2D α-In<sub>2</sub>Se<sub>3</sub>-like AlInS<sub>2</sub>Se with the bottom-to-top atomic sequence S-Al-Se-In-S, uniform polarization switching, lattice not relaxed along the path, polar form with fourfold metal below
functional: r²SCAN
remark: not checked against measurements
switching barrier (from the polar form): 204.22 meV per 5-atom cell
switching barrier (back from the reversed form): 51.26 meV per 5-atom cell

monolayer of Al<sub>2</sub>S<sub>2</sub>Se adopting the α-In<sub>2</sub>Se<sub>3</sub> structure, layer sequence S–Al–Se–Al–S from top to bottom, coherent reversal path at constant lattice
functional: r²SCAN
remark: not checked against measurements
switching barrier: 94.36 meV per 5-atom cell